Formula, Case, Theory, Remark, Core-level Al 2p3/2 binding-energy shift (relative to the substrate's own line) [eV]
hydroxylated α-Al₂O₃ (0001) facet with bridge-bonded OH at a surface concentration of 15.3/nm², "surface Al atom (bonded to 5 O; 1.3 Å below the adsorbate-free surface's top heavy atom) beside the adsorbed product of the step OH* + CF3COOH → O2CCF3* + H2O, at a coverage of 0.73/nm²", HSE06 ΔSCF on r2SCAN+rVV10 geometries, "its lab check passed, but had no case like this; the product may have lower forms", 0.42
bare RuAl(110) surface, "surface Al atom (bonded to 6 Ru and 3 Al, and to Cl of the adsorbate; level with the adsorbate-free surface's top heavy atom; one of 2 alike) beside reacted Cl2 (split into 2 × Cl (on Al and Ru)), at a coverage of 1.00/nm²", RPBE ΔSCF on r2SCAN+rVV10 geometries, "its lab check passed, but had no case like this; other products may be lower", 0.67